Crystal, Symmetry, System, Method, Remark, Result
gaseous WO(OMe), -, name: methoxooxotungsten, ωB97M-V//ωB97X-D3(BJ), not checked against measurements, vertical ionization energy 8.52 eV; vertical electron affinity 1.44 eV
otherwise H-passivated Si(110) surface, -, "reaction CH3* + H* → CH4(g) (recombinative desorption) at two bonded surface atoms (Si-CH3 and Si-H), 1.25 nm² slab cell", transition-state theory on HSE06-D3(BJ)//r²SCAN+rVV10 with a ωB97M-V cluster correction, r2SCAN+rVV10 missed its lab check on barriers, "log10 of the rate constant of crossing the barrier in s⁻¹ (from the start of the path, 400 °C) -10.6; log10 of the rate constant of crossing the barrier in s⁻¹ (from the start of the path, 600 °C) -5.1; log10 of the rate constant of crossing the barrier in s⁻¹ (from the start of the path, 800 °C) -1.6; log10 of the rate constant of crossing the barrier in s⁻¹ (from the start of the path, 1000 °C) 0.8"
gas-phase ion-pair formation e⁻ + SiMe2(OEt)2 → SiMe2(OEt)⁺ + OEt⁻ + e⁻, -, -, ωB97M-V//ωB97X-D3(BJ), not checked against measurements, thermochemical threshold energy at 0 K 9.40 eV
isolated neutral Si–Se diatomic system, -, "lowest-lying state found, rV(r)/(Z_1Z_2) in atomic units", scalar-relativistic r²SCAN, not checked against measurements, screening function (0.5 Å apart) 0.0706; screening function (0.6 Å apart) 0.0482; screening function (0.7 Å apart) 0.0324; screening function (0.8 Å apart) 0.0225; screening function (0.9 Å apart) 0.0162; screening function (1 Å apart) 0.0119
the aqueous oxidation of the Ge-H bond of Ge(GeH3)3-H (a cluster model of germanium) by H2O2, -, "3 further explicit waters, etchant at 1 mol/L, one-step oxidation", B3LYP-D4/C-PCM, "this method missed its lab check; B3LYP-D4 and ωB97M-V disagree, so the saddle may be misplaced; ωB97M-V's barriers for Ge and SiGe are far above those from measured etch rates", Gibbs energy rise at 25 °C (between the two points that set ωB97M-V's barrier) 108.8 kJ/mol
isolated neutral N–Ga diatomic system, -, "unrestricted formalism, lowest electronic state obtained", scalar-relativistic r²SCAN, -, net number of unpaired spins (1.5 Å apart) 2; net number of unpaired spins (1.6 Å apart) 2
tantalum mononitride, P6̄m2, "V_Ta–H complex, H coordinated by 2 Ta and 4 N, vacancy formation energy included, H referenced to H₂ gas and removed Ta to elemental Ta", RPBE on rescaled r²SCAN geometries, not checked against measurements, solution energy (without zero-point energy) 2.87 eV; solution energy (with zero-point energy from r2SCAN) 3.01 eV
Si–Ge bond oxidation by peracetic acid in water (Si(OH)₃–GeH₃ cluster model of SiGe), -, "3 more waters included explicitly, 1 mol dm⁻³ etchant, oxidation proceeds stepwise", PBE0-D3(BJ)/SMD//B3LYP-D4, this method missed its lab check, "Gibbs energy of the reactant complex relative to the separated reactants (25 °C) 17.6 kJ/mol; Gibbs energy of the first transition state relative to the separated reactants (Si-O forms and H transfer, 25 °C) 82.2 kJ/mol; Gibbs energy of the first intermediate relative to the separated reactants (adduct, 25 °C) 60.6 kJ/mol; Gibbs energy of the second intermediate relative to the separated reactants (adduct, 25 °C) 45.4 kJ/mol; Gibbs energy of the third transition state relative to the separated reactants (Ge-O forms, Si-Ge breaks, O-O breaks and H transfer, 25 °C) 60.4 kJ/mol; Gibbs energy of the product complex relative to the separated reactants (25 °C) -448.9 kJ/mol"
"hydroxylated β-Ga2O3(010), with 5.8 terminal OH and 5.8 bridging OH per nm²", -, "etch step *Ga + *OH + HF(g) → *Ga-F + H2O(g) (HF turning OH into H2O), periodic slab with a lateral area of 1.37 nm²", rev-vdW-DF2//r²SCAN+rVV10, not checked against measurements; a better way to the gas may need less, "overall barrier (largest rise from any state to a later one, desorption included) 1.01 eV"
bare MgO(100), -, "C atom (in C2H6N; bonded to 3 H and N; one of 2 alike) of the adsorbed product of the step SiMe3(NMe2) → SiMe3* + NMe2*, coverage 0.71 per nm²", HSE06 ΔSCF on r²SCAN+rVV10 geometries, "its lab check passed, but had no case like this; the product may have lower forms", "core-level C 1s binding energy (from the vacuum level of the adsorbate-free surface, calibrated to one measured line) 288.90 eV"
first intermediate in the aqueous cleavage of the Si-Si bond of SiH(OH)2-SiH3 (a cluster model of silicon) by OH⁻, -, "3 further explicit waters, etchant at 1 mol/L, associative path; at this point: adduct", B3LYP-D4/C-PCM, -, Si-Si distance (bond to the leaving group) 2.368 Å
NO adsorbate on the Al/Co-terminated CoAl(110) facet, -, -, detailed balance with unit sticking on RPBE//rev-vdW-DF2, the same calculation in rev-vdW-DF2 missed its lab check on binding energies, log10 of the desorption rate constant in s⁻¹ (200 °C) -4.8; log10 of the desorption rate constant in s⁻¹ (300 °C) -1.1; log10 of the desorption rate constant in s⁻¹ (400 °C) 1.4